First-principles data

Calculations on TiFeO3 (R32) with GGA-PBE yield a lattice constant a of 5.114 Å, a lattice constant c of 13.93 Å, a density of 4.789 g/cm³, a mean distance to the nearest neighbour of 1.990 Å and a mean distance from Ti to its 6 nearest neighbours of 2.000 Å. When TiFeO3 (R-3) is measured, the density is 4.72 g/cm³.

With GGA-PBE, we obtain for the Cl_Se defect (site 2 of 3) in a sheet of Sn₃S₂Se₃Te (substitution level 1/9) a lattice constant a of 3.874 Å, a lattice constant b of 20.03 Å, a height between the outermost atoms of 3.593 Å, a mean distance from the doped site to its 3 nearest neighbours of 2.844 Å and a change in area per atom of 0.493 %.